| Compound | Symmetry | System | Functional | Result | experiment |
|---|---|---|---|---|---|
| orthorhombic dilithium sulfide | Pnma | - | rSCAN | theoretical min. direct gap 4.740 eV | - |
| Hf6PtSe2 | P-62m | (10-10) surface, 6.4 Å film | r2SCAN+SOC | work function Φ 3.81 eV | - |
| monoclinic Hg2Rb4O | C2/m | - | GGA-PBEsol | volume 37.6 Å³ per atom | - |
| trigonal ordered ZnSe0.5Te0.5 | P3m1 | sulfur-for-tellurium substitution (STe) (site 3 of 4), 1 in 12 | DD-r2SCANH | theoretical largest energy gap near the Fermi level 1.848 eV; theoretical HOMO-LUMO gap 1.848 eV | undoped ZnSe0.5Te0.5 (alloy, F-43m): band gap 2.12 eV |